First-principles data

| formula | symmetry | case | functional | E_hull after complete Li extraction [meV atom⁻¹] |
|---|---|---|---|---|
| LiCo₂O₄ | C2/c, #15 | element: Li | r2SCAN+U | 227 |
| LiMnVO₄F | P1̄, #2 | element: Li | r2SCAN+U | 70 |
| LiNiSi2O6 | C2/c | element: Li | r2SCAN+U | 233 |
| LiMgVF₇ | C2, #5 | element: Li | r2SCAN+U | 66 |
| LiMgFeF₆ | P4₂nm, #102 | element: Li | r2SCAN+U | 44 |
| LiZnFeF₆ | P4̄2₁m, #113 | element: Li | r2SCAN+U | 71 |
| LiCoAsO4 | Imma | element: Li | r2SCAN+U | 112 |